{"formula": "zinc-blende ZnS", "sg": "F-43m", "case": "temperature: 300", "xc": "Boltzmann equation in r2SCAN+rVV10", "direction-averaged lattice contribution to the thermal conductivity at 300 K from Boltzmann transport theory at the r2SCAN level [W/m-K]": 38.64, "smallest principal value of the lattice thermal conductivity tensor at 300 K from r²SCAN with van der Waals interactions [W/m-K]": 38.6, "highest-to-lowest directional ratio of lattice thermal conductivity κl at 300 K obtained by solving the BTE with r2SCAN force constants": 1.00, "mean phonon Γ/ω at 300 K (r2SCAN BTE) [%]": 1.53, "coherence fraction κC/(κP + κC) at 300 K from r2SCAN BTE calculations [%]": 1.15, "experimental value": "thermal conductivity 0.27 W/(cm K) (cubic, 300 K)"}
{"formula": "LiTmMgS3", "sg": "Imm2", "xc": "r2SCAN+rVV10", "density [g/cm3]": 4.38, "formation energy ΔEcp relative to the most competing phases [meV per atom]": 13}